DFT results

Formula  Symmetry  System  lab value  Theory  Remark  Result
NbTaY2O8  No. 5  -  -  GGA-PBEsol  -  unit-cell edge length a 6.963 angstrom; lattice constant b 10.90 angstrom; c lattice constant 5.047 angstrom
wurtzite ZnO  P63mc  (10-10) surface, 11.2 Å film  -  GGA-PBEsol  -  average nearest-neighbor distance 1.921 angstrom; slab thickness between the outermost nuclei 9.368 angstrom; shortest interatomic distance 1.847 angstrom
NbVN2  No. 156  (11-20) slab, 4.7 Å thick  -  GGA-PBEsol  doubtful: it includes the strain energy of another functional's geometry  surface formation energy 1.50 J/m^2
In4AlP4Sb  I-4  -  -  PBE+D3(BJ)  -  formation energy from the elements -0.21 eV atom⁻¹
zirconium monosulfide  -  (10-10)-cut slab, with a thickness of about 12 Å  -  GGA-PBEsol  -  workfunction 3.76 eV
ScInO3  R-3  (0001) surface, 19.4 Å film  -  GGA-PBEsol  -  computed E_g (direct) 2.744 eV
ilmenite-type NaNbO3  R-3  -  NaNbO3 (Pbcm): bulk modulus 157.5 GPa (298 K)  GGA-PBE  -  B_0 77 GPa
Ru2PtNi  C2/m  (010) surface, 5.4 Å film  -  r2SCAN+rVV10  doubtful: it includes the strain energy of another functional's geometry  surface formation energy 2.95 J/m^2
GaInSSe  No. 160  -  -  WC  -  direction-averaged hole mass m_h (harmonic mean) 0.250 m_0
LaCoSi  P4/nmm  (100) surface, 8.0 Å film  -  optB86b-vdW  doubtful: it includes the strain energy of another functional's geometry  surface formation energy 1.37 J/m^2
Sb2STe2  P1  neutral Te-on-Sb antisite (site 3 of 6), 30-atom cell, from the pure elements  -  PBE+D3  doubtful: it includes the strain energy of another functional's geometry  formation enthalpy 0.93 eV
InAlGaH9  No. 156  -  -  PET-MAD-S 1.6 (machine-learned potential)  -  formation energy from the elements 0.20 eV atom⁻¹
InGaO3  No. 148  -  -  GGA-PBEsol  -  formation energy from the elements -1.78 eV atom⁻¹
Al2NiRu  -  (110)-cut slab, t ≈ 10 Å, outermost Al atoms replaced with Ti  -  GGA-PBEsol  -  average nearest-neighbor distance 2.486 angstrom; thickness t measured between outermost atomic centres 8.443 angstrom; nearest-neighbour distance from a substitution site to the rest of the slab 2.513 angstrom
SnGe2C3  No. 9  B_{C} center (site 2 of 3), sublattice concentration 1/18  -  GGA-PBE  doubtful: it includes the strain energy of another functional's geometry  substitution energy E_sub 0.53 eV
W3MoNb2  No. 156  -  -  SCAN  doubtful: it includes the strain energy of another functional's geometry  ΔH_mix relative to NbMo2 (P-3m1) and NbW2 (P-3m1) -1.133 meV per atom
Sn3Si15Ge16Sb2  No. 160  pair in the far arrangement  -  DFT-LDA  doubtful: it includes the strain energy of another functional's geometry  binding energy E_b of the defect pair (negative for attraction) -0.209 eV
HZO  No. 115  neutral Va_{O} center (site 2 of 2), (001) biaxial strain ε = -0.75%, 24-atom cell, relative to the pure elements  -  GGA-PBEsol  doubtful: it includes the strain energy of another functional's geometry  formation enthalpy 6.17 eV
hafnium disilicide  -  (110)-cut slab, t ≈ 11 Å, outermost Hf atoms replaced with Ti  -  GGA-PBE  -  average nearest-neighbor distance 2.509 angstrom; thickness t measured between outermost atomic centres 9.211 angstrom; nearest-neighbour distance from a substitution site to the rest of the slab 2.499 angstrom
ReMo2S5Se  No. 8  2D slab, 2-layer-thick film  -  PBE+D3(BJ)  doubtful  workfunction 4.36 eV
rock-salt hafnium carbide  -  (001) slab, 9.3 Å thick  -  GGA-PBE  -  density of states N(E) averaged over approximately E_F ± 0.2 eV 0.153 states/eV per atom
orthorhombic tungsten diphosphide  -  (010) slab, 16.7 Å thick  -  DFT-LDA  -  density of states N(E) averaged over approximately E_F ± 0.2 eV 0.327 states/eV per atom
Ge2STe  No. 8  (010) slab, 8.0 Å thick  -  TPSS  -  conduction band minimum below the vacuum level 4.00 eV
BeCo  Pm-3m  neutral Co vacancy, 32-atom cell  -  GGA-PBE  -  mean outward displacement of first-shell atoms from the defect site -0.033 angstrom; largest host-atom relaxation distance 0.037 angstrom